Computed values

Calculations on Sn2BaS3 (C2/c, #15) with DFT-PBEsol (remark: without LO-TO splitting) yield a highest zone-center phonon of 299 cm⁻¹.
With optB88-vdW, we obtain for Sb2Se2Te (R3m) a lowest optical phonon at the zone centre (negative if imaginary) of 46.52 cm⁻¹.
With DFT (LDA), we obtain for TlRb2NaCl6 (R-3, #148) (remark: doubtful: it includes the strain energy of another functional's geometry) a formation energy of -1.62 eV per atom.
Calculations on Ta2Sn2S7Se (P3m1) with r2SCAN+rVV10 yield a lattice constant a of 3.533 Å, a lattice constant c of 23.99 Å, a density of 5.782 g/cm³ and a mean distance to the nearest neighbour of 2.526 Å.